First-principles data

- gas-phase reaction MoO3 → MoO2 + O: a collision-limit estimate on r2SCAN-D4//PBE0-D3(BJ) with Lindemann falloff (remark: not checked against measurements) log10 of the upper-bound first-order rate constant (s⁻¹) at 300 °C under 100 Pa of N2 -40.1
- gas-phase reaction W(C6H6)2 → W(C6H6) + C6H6: a collision-limit estimate on PBE0-D3(BJ) with Lindemann falloff (remark: not checked against measurements; a ground state's spin is unsure; the products need a change of spin) log10 of the upper-bound first-order rate constant (s⁻¹) at 300 °C under 100 Pa of N2 -15.4